formula & space group & case & functional & result \\
\hline
Mg3SbAs & P2/m & 1 + 1 superlattice & DFT-PBEsol & heat of formation -0.5 eV/atom \\
Sb$_{2}$SeTe$_{2}$ & - & two-dimensional structure, two layers, parallel, Se over Te & HSE06@PBE & calculated band gap E$_{g}$ 0.7 eV \\